We ran r2SCAN on an O atom (bonded to 1 In and 2 Ga; 3.34 Å from the defect) at interstitial H (charge -1; as a hydroxyl; nearest metals Zn at 2.4 Å, Ga at 2.4 Å, Ga at 2.4 Å, Ga at 2.5 Å and Ga at 2.7 Å) in amorphous multicomponent oxide with In, Ga and Zn cations in a mole ratio of 1:4:1 (remark: such values missed their lab check; a learned potential made the glass; metals trap two of the electrons, and in HSE06 such forms are almost never as stable as charge +1; includes a lasting rearrangement of the glass) and found that its nuclear quadrupole coupling constant C_Q of ¹⁷O is 5.52 MHz and its η (EFG) is 0.41. When an As vacancy decorated with 2 H near the interface of Al<sub>2</sub>O<sub>3</sub> on an As-terminated GaAs(001) substrate (0.7 Å into the GaAs from interface 1, the upper As-terminated (001) face of GaAs against Al2O3) is calculated with HSE06 (remark: one site in one model; the defect moves or rebonds away from this site; includes a wider rearrangement of the stack; not checked against measurements), the binding energy against dissociation into 2 free H atoms (positive = bound), with charge +1 conserved is 6.06 eV, the binding energy against dissociation into 2 free H atoms (positive = bound), with charge 0 conserved is 5.12 eV and the E<sub>b</sub> relative to 2 isolated H atoms (E<sub>b</sub> > 0 if bound), E<sub>F</sub> at the valence band maximum of GaAs is 6.04 eV. When the gas-phase ion-pair formation e⁻ + TeMe(OSiMe3) → TeMe⁻ + OSiMe3⁺ (rearranged) + e⁻ is calculated with ωB97M-V//ωB97X-D3(BJ) (remark: not checked against measurements), the 0 K thermochemical threshold energy is 7.05 eV. We ran r2SCAN on decohesion between adjacent (10-14) planes in CSi (P6<sub>3</sub>mc) (4H polytype, cut between atomic planes 0.16 Å apart, with Si outermost on one side and C on the other) and found that its bonds cut per unit area of the cleavage plane is 17.7 per nm² and its P-wave modulus perpendicular to the plane is 476 GPa. When an N atom (in C8H21N2Si; bonded to H, C and Si; donating an H bond to O) of reacted SiH2(NHtBu)2 (split into C8H21N2Si (on Cu and O) and OH (with O from the slab, with no bond to the surface)) on pristine Cu<sub>2</sub>O (111) facet (coverage 0.81 per nm²) is calculated with PBEsol ΔSCF on r²SCAN+rVV10 geometries (remark: not checked against measurements; another termination may be more stable; the surface is metastable, as it has a lower form; includes a rearrangement of the slab; other products may be lower), the core-level N 1s binding-energy shift (relative to N bonded to H, C and Si in gaseous SiH2(NHtBu)2) is -0.09 eV. When the vacancy–boron complex (VGa–BGa) in zincblende AsGa (charge 0, spin 3/2, about Cs symmetry, nucleus: As with 4 Ga at 2.45 to 2.47 Å, 8.35 Å from the atom with the most spin) is calculated with PBEsol on HSE06 geometries (remark: the ground state is unsure; not a gapped ground state in this method; rough, as it's sensitive to the k-mesh), the C<sub>Q</sub>(⁷⁵As) is 18.0 MHz. We ran PBEsol on rescaled r²SCAN geometries on Cl bound to the Ta vacancy in NTa (P-6m2) (Cl next to 6 N and 7 Ta, including the vacancy's formation, Cl taken from HCl with release of H2, removed Ta referred to the pure element) (remark: not checked against measurements) and found that its dissolution energy neglecting zero-point vibrations is 7.55 eV and its dissolution energy with r2SCAN zero-point correction is 7.55 eV. We ran PBE0-D3(BJ) on r²SCAN+rVV10 geometries on one H2O molecule in GeSe in non-crystalline form (remark: not checked against measurements; a learned potential made the glass) and found that its ΔE<sub>sol</sub> (free gas → lowest-energy site, negative if exothermic, median over 5 cells) is -0.49 eV. When the reaction AlMe2* → AlMe* + Me* (further dissociation; following AlMe3 → AlMe2* + Me*; the grafted Al is bonded to three O of the surface) on bare (0001) surface of α-Al<sub>2</sub>O<sub>3</sub> (1.37 nm² cell) is calculated with r²SCAN+rVV10, the zero-point correction to the activation barrier is -0.01 eV. When an F atom (bonded to Mo; F-Mo 1.81 Å; one of 2 alike) of intact adsorbed MoF6 on bare β-Ga<sub>2</sub>O<sub>3</sub> (010) surface (coverage 0.73 per nm²) is calculated with r²SCAN+rVV10 (remark: the surface is metastable, as it has a lower form; partly dissociated, with a bond stretched by over 18%; at best metastable, as a reacted form is lower; a bond of the surface opens), the vertical distance above the highest heavy atom of the adsorbate-free surface is 2.4 Å. We ran PBEsol on Er-doped polar orthorhombic ZrO<sub>2</sub> (Pca2₁) with Er on 6.25% of cation sites and charge-compensating vacancies on 1.56% of O sites (clamped to the polar phase's (111) plane at 0% biaxial strain, in its own lowest orientation, one quasi-random Zr30Er2O63 cell) (remark: not checked against measurements) and found that its energy relative to the polar o-phase (Pca2_1) film is 0.0 meV per formula unit. When an N atom (in C3H8N; bonded to 2 C, and to Si of the surface) of the adsorbed product of the step Hf(NEtMe)4 → Hf(NEtMe)3* + NEtMe* on clean Si(100)-p(2×2) surface with asymmetric dimers (coverage 0.85 per nm²) is calculated with PBEsol ΔSCF on r²SCAN+rVV10 geometries (remark: not checked against measurements; the product may have lower forms), the N 1s core-electron binding energy (CEBE) relative to that of N with 2 C and one Hf as bonded neighbors in the free TEMAH molecule is 0.18 eV. We ran optB88-vdW on rev-vdW-DF2 geometries on an ordered monolayer of the phosphonic acid C4H11O3P (R-PO(OH)2 → RPO3H* + ½ H2, R = butyl) on unmodified niobium (110) (3.72 molecules per nm², 2 per cell) (remark: not checked against measurements; noisy by about 0.05 eV) and found that its work function Φ of the uncoated substrate is 4.71 eV. We ran rev-vdW-DF2 on Ti(cyclo[CCHCHCHCHCH])(C6H6) adsorbed on Si/Ti-terminated Ti5Si3(0001) (remark: this method missed its lab check; the program warned about an electronic state) and found that its formation energy referenced to solid Ti and gas-phase CH<sub>4</sub> and H<sub>2</sub> is 8.76 eV. When gaseous HfH3 (name: hafnium trihydride) is calculated with binary-encounter-Bethe (BEB) theory on G0W0 levels//ωB97X-D3(BJ) (remark: not checked against measurements), the maximum total electron ionization cross section σ<sub>max</sub> is 7.15 Å² and the peak position of the electron-impact ionization cross section is 55 eV. When the band of the Si-O stretch of O bonded to Mo and Si (one mode per cell) at the reacting site after the step O-MoOCl3* + H2O → O-MoOCl2(OH)* + HCl (earlier: MoOCl4 binds at O-H and loses Cl as HCl) on α-cristobalite SiO<sub>2</sub>(101) with a single-silanol density of 4.9 nm⁻² (1.6 nm² cell) is calculated with PBEsol (remark: the product may have lower forms), the average length of the stretching bonds is 1.635 Å. When the reaction SiH2OCH(CH3)2* → CH3CH(CH3)O* + SiH2* on Si/Ti-terminated C54-TiSi2(131) (axes a < b < c) is calculated with rev-vdW-DF2, the O-Si bond length in the transition state (breaking bond) is 2.22 Å, the ν‡ (magnitude of the imaginary frequency, fixed slab) is 205 cm^-1, the net Bader charge of the adsorbate at the transition state is -0.58 e and the zero-point vibrational energy correction to the forward reaction barrier is -0.03 eV. We ran HSE06 on substitutional sodium on the aluminum site (NaAl) in wurtzite AlN (P6<sub>3</sub>mc) (net spin 3 μB at charge +1 and 2 μB at charge 0) (remark: the spin is unsure; such energies were too low in their lab check) and found that its vertical emission energy for radiative electron capture at charge state +1 is 4.13 eV, its vertical photoionisation energy for electron release from charge state 0 is 5.29 eV, its vertical luminescence energy for valence-band hole capture, initial defect charge 0 is 0.31 eV and its vertical photoionization energy for hole emission from charge state +1 is 1.46 eV. When the 10 O atoms (those within 4 Å of the defect) at interstitial H (charge -1; as H on metal; nearest metals In at 1.7 Å, Zn at 1.8 Å, In at 2.1 Å, In at 3.3 Å and In at 3.4 Å) in amorphous In-Zn oxide (In:Zn = 2:1) is calculated with r2SCAN (remark: not checked against measurements; a learned potential made the glass; usually not the lowest form at this charge; without the cell's charged background, about 0.2 eV higher per unit of positive charge), the average initial-state O 1s core-level binding energy shift relative to the same atoms in the defect-free structure is -0.19 eV. We ran r2SCAN on an O atom (bonded to 4 In; 2.62 Å from the defect) at interstitial H (charge -1; as a hydroxyl; nearest metals In at 2.5 Å, In at 2.7 Å, In at 2.7 Å, In at 2.7 Å and In at 2.8 Å) in amorphous indium gallium oxide with an atomic In:Ga ratio of 2:1 (remark: not checked against measurements; a learned potential made the glass; metals trap two of the electrons, and in HSE06 such forms are almost never as stable as charge +1; includes a lasting rearrangement of the glass; without the cell's charged background, about 0.2 eV higher per unit of positive charge; with the core hole its sign may differ) and found that its O 1s binding energy shift in the initial-state approximation, relative to the O mean in the pristine film is -0.09 eV and its initial-state ΔBE(O 1s) vs. the same atom without the defect is -0.22 eV. When the aqueous oxidation of the Ge-Ge bond of GeH3-GeH3 (a cluster model of germanium) by H2SO5 (3 further explicit waters, etchant at 1 mol/L, its parts already together, one-step oxidation) is calculated with ωB97M-V/SMD//B3LYP-D4 (remark: this method missed its lab check; B3LYP-D4 and ωB97M-V disagree, so the saddle may be misplaced; probably too high, as this functional overestimates saddles with a long O-O bond; ωB97M-V's barriers for Ge and SiGe are far above those from measured etch rates), the activation free energy at 25 °C (largest rise from the reactants or any earlier minimum) is 153.4 kJ mol⁻¹ and the log10 k (Eyring, per bond, k in s⁻¹, 25 °C, 1 M preassociated etchant) is -14.1. When an O atom (bonded to 4 In; 2.88 Å from the defect) at an O vacancy (charge +2; the missing O was bonded to 2 In and 2 Zn; nearest metals Zn at 2.2 Å, In at 2.3 Å, In at 2.5 Å, Zn at 2.5 Å and In at 3.4 Å) in amorphous multicomponent oxide with In, Ga and Zn cations in a mole ratio of 10:1:1 is calculated with LAK on r²SCAN geometries (remark: such values missed their lab check; a learned potential made the glass), the nuclear quadrupole coupling constant C_Q of ¹⁷O is 1.97 MHz. We ran r2SCAN on the silicon–silicon complex (SiHf–SiHf) in polar orthorhombic HfO<sub>2</sub> (Pca2<sub>1</sub>) (charge -2, C1 symmetry, atom: the defect's Si with the longer distance to its nearest O, with 3 O and 1 Si as neighbours) and found that its maximum eigenvalue of the atom's 3×3 on-site Hessian block (all other atoms frozen) is 39.0 eV/Å², its self-force constant along the middle principal axis with the rest of the lattice frozen is 36.7 eV/Å² and its on-site force constant along the softest direction (all other atoms fixed) is 28.7 eV/Å². When O<sub>3</sub>(ads) on diamond(111) with one C–H bond per topmost C atom (coverage 1.14 per nm², intact) is calculated with r²SCAN+rVV10 (remark: the gap nearly closes, so it's sensitive to the cell and method), the surface deformation energy is 0.02 eV, the adsorbate deformation energy is 0.08 eV, the interaction energy between the deformed adsorbate and the deformed surface is -0.73 eV, the E<sub>c</sub>^nl contribution to E<sub>ads</sub> is -0.13 eV, the change in vibrational zero-point energy (ZPE) due to adsorption is 0.00 eV and the highest harmonic vibrational frequency of the adsorbate is 1087 cm^-1. When the band of the antisymmetric Si-C stretch of CH3 bonded to Si (mixed with the rock of CH3 bonded to Si; 2 modes per cell) at the reacting site after the step SiMe3(NMe2) → SiMe3* + NMe2* on bare monoclinic ZrO2(-111) (1.3 nm² cell) is calculated with rev-vdW-DF2 (remark: the product may have lower forms), the average length of the stretching bonds is 1.878 Å. When substitutional ruthenium on the titanium site (RuTi) in rutile O<sub>2</sub>Ti (charge 0, spin 1, about D2h symmetry, nucleus: O with 1 Ru at 1.95 Å and 2 Ti at 1.99 Å, 1.95 Å from the atom with the most spin, mean of 2 alike) is calculated with HSE06, the oxygen-17 hyperfine interaction tensor eigenvalue closest to zero is -1.62 MHz, the principal component of A(¹⁷O) with the second-largest magnitude is 7.89 MHz, the largest-magnitude principal value of the ¹⁷O hyperfine tensor is -9.11 MHz and the core-polarisation term of the isotropic ¹⁷O HFCC is 6.24 MHz. We ran r²SCAN+rVV10 with HSE06 band edges on substitutional gold on the molybdenum site (AuMo) in 3R-MoS<sub>2</sub> and found that its ZPL (e⁻ capture at q = 0) is 0.79 eV, its reorganization energy for electron capture by the q = 0 defect is 0.05 eV and its 300 K emission peak width (FWHM) for capture of a CBM electron by the 0 charge state is 0.12 eV. We ran B3LYP-D4/C-PCM on the Sc(OH)<sub>2</sub>(H<sub>2</sub>O)-NHSc(OH)<sub>2</sub>(H<sub>2</sub>O) cluster model of ScN at the third transition state of scandium–nitrogen bond scission by HF<sub>2</sub>⁻ in water (3 further explicit waters, etchant at 1 mol/L, a path on which the metal first binds the new group; at this point: Sc-N breaks and H transfer) and found that its modulus of the imaginary frequency ω<sub>i</sub> is 272 cm^-1. We ran CCSD(T)//ωB97X-D3(BJ) on the gas-phase dissociative ionization e⁻ + CrO2Et2 → CrO2Et⁺ + C2H5 + 2 e⁻ (remark: not checked against measurements; some of this molecule's thresholds have a large triples correction) and found that its 0 K thermochemical threshold energy is 10.89 eV. We ran ωB97M-V//ωB97X-D3(BJ) on cleavage of the Co(CO)<sub>3</sub>–CF<sub>3</sub> bond in gas-phase Co(CF<sub>3</sub>)(CO)<sub>3</sub> (remark: not checked against measurements; the double hybrid and the other functionals disagree; a ground state's spin is unsure) and found that its dissociation energy at 0 K is 2.07 eV. When a Cl atom (bonded to Si) of intact adsorbed SiMeCl3 on Mo(110) (clean surface) (coverage 0.89 per nm²) is calculated with r²SCAN ΔSCF on r²SCAN+rVV10 geometries (remark: not checked against measurements; at best metastable, as a reacted form is lower; the hole is probably overscreened in this small cell; a charge-transfer final state, so the main line may lie higher), the core-level Cl 2p3/2 binding-energy shift (relative to Cl bonded to Si in gaseous SiMeCl3, after adding the adsorbate-free surface's work function) is -0.72 eV and the final-state (screening) part of the Cl 2p3/2 shift (relative to Cl bonded to Si in gaseous SiMeCl3, after adding the adsorbate-free surface's work function) is -1.87 eV. When carbon on the oxygen site with added hydrogen near the interface of a-SiO<sub>2</sub> on a-InGaZnO<sub>4</sub> (1.2 Å into the amorphous SiO2 from interface 1) is calculated with HSE06 (remark: one site in one model; includes a wider rearrangement of the stack; an unsure charge correction; the passivant doesn't stay bonded at the defect; not checked against measurements), the binding energy relative to interstitial H 4.1 Å into amorphous SiO<sub>2</sub>, bound positive, midgap Fermi level of amorphous InGaZnO<sub>4</sub> is 0.30 eV.